Crystal & Space group & Method & Remark & Magnetic moment [μB per atom] \\
\hline
Sn$_2$P$_2$Se$_6$ & Pc, no. 7 & r2SCAN+rVV10 & - & 0.0 \\
BaCdOSe & P6$_3$mc, no. 186 & r2SCAN+rVV10 & - & 0.0 \\
alpha-Sr$_3$(PO$_4$)$_2$ & R$\bar{3}$m, no. 166 & r2SCAN meta-GGA & - & 0.0 \\
K$_2$NaTlV$_2$O$_6$F$_2$ & P$\bar{3}$m1, no. 164 & BEEF-vdW & - & 0.0 \\
Tb$_2$Ni$_2$Cd$_3$ & Cmmm, no. 65 & r2SCAN meta-GGA & 4f moments left out & 0.0 \\
Pt$_5$GaP & P4/mmm, no. 123 & r2SCAN+rVV10 & - & 0.0 \\
Ag$_2$SiSe$_3$ & Cmc2$_1$, no. 36 & r2SCAN+rVV10 & - & 0.0 \\
RuAl$_6$ & Cmcm, no. 63 & r2SCAN meta-GGA & - & 0.0 \\